DFT results

[GGA-PBEsol] Tl2SiF6 (Fm-3m, No. 225), neutral fluorine vacancy defect (Vac_F), calculated in a cell of 36 atoms: mean outward shift of the defect site's first shell of neighbours = 0.133 Å, largest shift of a host atom = 0.133 Å
[GGA-PBE] B2 CoAl (Pm-3m), neutral Co-on-Al antisite, 32-atom cell: mean outward shift of the defect site's first shell of neighbours = -0.004 Å, largest shift of a host atom = 0.028 Å
[GGA-PBE] zinc-blende SnC (F-43m), neutral Sn vacancy, 32-atom cell: mean outward shift of the defect site's first shell of neighbours = 0.225 Å, largest shift of a host atom = 0.225 Å
[r²SCAN] ordered NbAs0.25P0.75 (Pmm2, No. 25), neutral niobium vacancy defect (Vac_Nb) (site 1 of 4), calculated in a cell of 32 atoms: mean outward shift of the defect site's first shell of neighbours = -0.004 Å, largest shift of a host atom = 0.059 Å
[GGA-PBEsol] ordered Al0.75Ga0.25N (Pm-3m, No. 221), neutral aluminum vacancy defect (Vac_Al), calculated in a cell of 32 atoms: mean outward shift of the defect site's first shell of neighbours = 0.116 Å, largest shift of a host atom = 0.124 Å
[r²SCAN] W5Mo2C7 (Cm), neutral W vacancy (site 4 of 5), 42-atom cell: mean outward shift of the defect site's first shell of neighbours = 0.122 Å, largest shift of a host atom = 0.152 Å
[GGA-PBEsol] In2Si2O7 (C2/m), neutral Si vacancy, 33-atom cell: mean outward shift of the defect site's first shell of neighbours = -0.098 Å, largest shift of a host atom = 0.394 Å
[GGA-PBEsol] Hf2Si2PI (P4mm, No. 99), neutral silicon vacancy defect (Vac_Si), calculated in a cell of 24 atoms: mean outward shift of the defect site's first shell of neighbours = -0.009 Å, largest shift of a host atom = 0.075 Å
[r²SCAN] YAuSn (P63mc, No. 186), neutral gold vacancy defect (Vac_Au), calculated in a cell of 36 atoms: mean outward shift of the defect site's first shell of neighbours = -0.095 Å, largest shift of a host atom = 0.137 Å
[GGA-PBEsol] SnCdTe2 (R-3m, No. 166), neutral tin vacancy defect (Vac_Sn), calculated in a cell of 28 atoms: mean outward shift of the defect site's first shell of neighbours = 0.005 Å, largest shift of a host atom = 0.114 Å
[PBE+D3(BJ)] ordered Bi2SbTe2.5Se0.5 (P3m1, No. 156), neutral antimony-on-bismuth antisite defect (Sb_Bi) (site 3 of 4), calculated in a cell of 36 atoms: mean outward shift of the defect site's first shell of neighbours = -0.048 Å, largest shift of a host atom = 0.072 Å
[r²SCAN] TiPtSi (Pnma, No. 62), neutral titanium vacancy defect (Vac_Ti), calculated in a cell of 24 atoms: mean outward shift of the defect site's first shell of neighbours = -0.017 Å, largest shift of a host atom = 0.120 Å
[GGA-PBEsol] Cd3SeTe2 (Pm, No. 6), neutral cadmium vacancy defect (Vac_Cd) (site 6 of 6), calculated in a cell of 24 atoms: mean outward shift of the defect site's first shell of neighbours = -0.188 Å, largest shift of a host atom = 0.294 Å
[GGA-PBEsol] YSc2InN4 (R3m, No. 160), neutral yttrium vacancy defect (Vac_Y), calculated in a cell of 32 atoms: mean outward shift of the defect site's first shell of neighbours = 0.131 Å, largest shift of a host atom = 0.153 Å
[GGA-PBE] In6P3AsSb2 (P3m1, No. 156), neutral antimony vacancy defect (Vac_Sb) (site 2 of 2), calculated in a cell of 36 atoms: mean outward shift of the defect site's first shell of neighbours = -0.320 Å, largest shift of a host atom = 0.564 Å
[r²SCAN] ordered Ge0.25Si0.75O2 (Cmmm, No. 65), neutral oxygen vacancy defect (Vac_O) (site 3 of 3), calculated in a cell of 24 atoms: mean outward shift of the defect site's first shell of neighbours = -0.029 Å, largest shift of a host atom = 0.079 Å